First-principles data

When Au2AgSn [Pm] is calculated with DFT-PBEsol, the N(E) within ~0.2 eV of E<sub>F</sub> is 0.323 states/eV per atom, the Fermi velocity averaged over the Fermi surface is 8.973 10⁵ m/s, the polycrystalline shear modulus in the Voigt-Reuss-Hill approximation is 11.84 GPa, the Hill-averaged Young's modulus is 34.20 GPa, the direction-averaged ω<sub>p</sub> is 6.720 eV and the direction-averaged ρλ is 11.82 10⁻¹⁶ Ω m².